First-principles data

Task: estimate the r2SCAN result for the Ru2W3O12 (010) surface (Cmm2).
Answer: r²SCAN adsorption energy E_ads of molecularly adsorbed CO2 -0.64 eV

Task: estimate the r2SCAN+U+rVV10 result for CuCr2O7 (P21) (remark: the magnetic order is undecided).
Answer: maximum on-site magnetic moment 0.71 μ_B, saturation magnetic polarisation Js 0.08 T and energy of the lowest non-ferromagnetic order relative to the ferromagnetic state 0.0 meV per magnetic atom

Q: What does r2SCAN give for Fe4B (P-421c)?
A: The volume is 10.7 Å3/atom.

Task: estimate the HSE06 result for ThHf2O6 (P21/c).
Answer: high-frequency relative permittivity 4.28, frequency of the lowest Γ-point optical mode 50 cm-1 and maximum zone-center phonon frequency with LO-TO splitting 789 cm-1